DFT results

Crystal, Space group, Case, measured, Method, Remark, Result
iron, Fm3̄m, +3% biaxial strain in the (110) plane, -, DFT-PBEsol, doubtful, ΔE vs. the undeformed cell 34.02 meV per atom; average in-plane stress (tensile positive) 13.99 GPa
KLiNb₂O₆, C2, +2.4% biaxial strain in the (001) plane, -, HSE06@PBE, -, calculated minimum direct band gap 5.420 eV
brookite titania, Pbca, -0.5% biaxial strain in the (001) plane, "unstrained TiO2 (anatase, I41/amd): electron mass 1 m_e (single crystal)", LAK, -, electron effective mass 1.50 m₀
PtSeTe, P3̄m1, P-3m1 order with 50% unlike pairs, -, DFT (LDA), -, electronic density of states near the Fermi level (within about 0.4 eV) 0.382 states/eV per atom